According to r²SCAN+rVV10, an unsupported (111) nanosheet comprising 5 cationic layers of orthorhombic Pca21-Hf0.5Zr0.5O2 (polarization along the c axis, alternating Hf/Zr layers, OH⁻ added to the positive side and H⁺ to the negative side, 2 of each per 45 Å² surface cell) (remark: not checked against measurements; it may have no barrier to the lower form; only metastable) has a spacing between cation layers 1 and 2 (counted from the polarization's positive face) of 2.927 Å, a spacing between cation layers 2 and 3 (counted from the polarization's positive face) of 2.874 Å, a spacing between cation layers 3 and 4 (counted from the polarization's positive face) of 2.883 Å and a spacing between cation layers 4 and 5 (counted from the polarization's positive face) of 2.939 Å.

According to DFT-r2SCAN, Sc on Si's site next to interstitial H in 4H-SiC (P63mc) (4H polytype, charge 0, Cs symmetry, local vibrational mode: the 3rd highest of 4, a bend or wag of H across its bond to C) (remark: may lie within the host's longitudinal optical band) has a share of the mode's kinetic energy (on the defect's H) of 0.74 and an angle of the motion from the c axis (for the defect's H) of 90 degrees.

According to r²SCAN ΔSCF on r²SCAN+rVV10 geometries, an F atom (in a molecule with no bond to the surface; bonded to C; one of 3 alike) of intact adsorbed CF3COOH on a-SiO2 with OH coverage of 4.1 nm⁻² (coverage 0.69 × 10¹⁴ cm⁻²) (remark: not checked against measurements; one small patch, and a learned potential made the glass; the surface is metastable, as it has a lower form) has a core-level F 1s binding-energy shift (relative to F bonded to C in gaseous CF3COOH) of -0.78 eV, an initial-state part of the F 1s shift (relative to F bonded to C in gaseous CF3COOH) of -0.04 eV and a final-state (screening) part of the F 1s shift (relative to F bonded to C in gaseous CF3COOH) of -0.74 eV.

According to transition-state theory on optB88-vdW//r²SCAN+rVV10, the reaction OH* + Hacac → acac* + H2O (Hacac = acetylacetone (enol)) on amorphous Al2O3 with 7.2 OH per nm² (1.11 nm² cell, gas at 10 Pa) (remark: r2SCAN+rVV10 missed its lab check on sticking probabilities; one patch of a glass that a learned potential made; other bonds change too; the slab has a lower form) has a log10 of the reverse rate constant in s⁻¹ (250 °C) of 10.5.

According to harmonic free energies on r²SCAN+rVV10//rev-vdW-DF2, an atomic O adlayer on Si-terminated HfSi(210) (b < c < a) (in-plane cell area 1.07 nm²) (remark: not checked against measurements; rough, and ignores reactions; a lower bound, as no denser layer was counted) has an equilibrium coverage (200 °C, under 10 Pa of O2) of 15.0 per nm², an equilibrium coverage (300 °C, under 10 Pa of O2) of 15.0 per nm² and an equilibrium coverage (400 °C, under 10 Pa of O2) of 15.0 per nm².

According to scalar-relativistic Hartree-Fock, an isolated Mg⁰–Ag⁰ atom pair (lowest electronic state found, unrestricted calculation) (remark: unlike r2SCAN's) has a net number of unpaired spins (0.7 Å apart) of 3 and a net number of unpaired spins (1 Å apart) of 3.

According to r²SCAN-D4//ωB97X-D3(BJ), the dissociative attachment process e + WClBr4 → Br + WClBr3⁻ in the gas phase (remark: not checked against measurements) has a thermochemical threshold energy at 0 K of 0.16 eV.

According to transition-state theory on HSE06-D3(BJ)//r²SCAN+rVV10, the reaction O-H* + MoO2Cl2 → O-MoO2Cl* + HCl at a full inhibitor layer of butanethiol (bound by BuSH + OH* → C4H9S* + H2O; 3.1 per nm²), less one molecule per cell, on amorphous Ta2O5 with 4.7×10¹⁴ OH/cm² (A = 1.27 nm², P = 10 Pa) (remark: not checked against measurements; an unconfirmed saddle; one patch of a glass that a learned potential made; the slab has a lower form; with estimated vibrations) has a Arrhenius activation energy of the reaction from the adsorbed state (400 °C) of 0.61 eV, a log10 of the rate constant of the reaction from the adsorbed state in s⁻¹ (400 °C) of 8.6, a log10 of the reverse rate constant in s⁻¹ (400 °C) of 12.1 and a log10 of the reaction probability per collision (400 °C) of -0.6.

At the r²SCAN (VASP) level, interstitial K at the coherent twin boundary on (111) in Ge (Fd-3m) (charge +1) (remark: not checked against measurements) shows a segregation energy (on the lowest site in the fault, negative if bound) of -1.285 eV.

At the ωB97M-V/SMD//B3LYP-D4 level, the aqueous cleavage of the Si-F bond of Si(SiH3)3-F (a cluster model of silicon after a halogen's etch) by OH⁻ (4 further explicit waters, etchant at 1 mol/L, associative path) (remark: this method missed its lab check; the change with temperature is unreliable) shows a Gibbs energy barrier at 80 °C (largest rise from the reactants or any minimum reached first) of 23.5 kJ/mol and a log10 of the Eyring rate per bond in s⁻¹ (80 °C, 1 mol/L of etchant) of 9.4.

According to HISS, interstitial H in a non-crystalline In-Ga-Zn mixed oxide (In:Ga:Zn = 5:1:6 by moles of metal) (162-atom supercell, sample 3) (remark: a learned potential made the glass; not checked against measurements) has a transition level below conduction band (+1/-1, between each charge's most stable site, counting only the hydride at -1) of -0.73 eV and a transition level below conduction band (+1/-1, between each charge's most stable site) of -0.45 eV.

According to r²SCAN+rVV10, the reaction Si-C + H2O → Si-OH + H-C of one molecule with one Si-C bond in a-SiC:H with 42 at.% H (modeled as Si40C44H60) (at one 1.9 Å bond picked for a low transition state, with the attacked Si bonded to 4 C, and the leaving C to 4 Si at angles of 86°, 121° and 122° to the bond, in the product) (remark: the glass is a bond-switching model) has a Bader charge of the attacked Si of 2.86 e, a Bader charge of the leaving C of -2.19 e, a Bader charge of the molecule's O of -1.42 e and a Bader charge of the transferred H of 0.11 e.

At the RPBE-D3//r²SCAN+rVV10 level, acetylacetone (enol) adsorbed on hydroxylated monoclinic HfO2(-111), with 2.3 terminal OH, 2.3 bridging OH and 2.3 H2O per nm² (coverage 0.76 per nm², reacted: split into C5H7O2 (on Hf) and H (on O), 1 O-H bond opened) (remark: not checked against measurements; other products may be lower) shows a reactive adsorption energy from the gas (negative if exothermic) of -0.98 eV.

According to scalar-relativistic PBE0, an isolated Zr⁰–I⁰ atom pair (lowest-energy state found, with respect to the isolated atoms) (remark: not checked against measurements) has an interaction energy (2.4 Å apart) of -3.042 eV.

According to RPBE//r²SCAN+rVV10, the reaction MoCl4* → MoCl3* + Cl* (further dissociation; following MoCl5 → MoCl4* + Cl*; the grafted Mo is bonded to three Cu of the surface) on bare Cu(111) (0.88 nm² cell) (remark: not checked against measurements) has a reaction energy of 0.36 eV.

At the DFT-r2SCAN level, an H atom (neighbours In at 1.86 Å (which has 4 O), Zn at 1.87 Å (3 O), In at 2.27 Å (6 O); nearest O at 2.41 and 2.47 Å) at interstitial H (charge -1; as H on metal; nearest metals In at 1.9 Å, Zn at 1.9 Å, In at 2.3 Å, Ga at 3.1 Å and In at 3.3 Å) in amorphous InGaZnO4 with a low mass density of 4.75 g cm⁻³ (remark: such values missed their lab check, which had only other elements; a learned potential made the glass; usually not the lowest form at this charge; includes a lasting rearrangement of the glass) shows a quadrupole coupling C_Q of ²H of 0.033 MHz and a field-gradient asymmetry η of 0.67.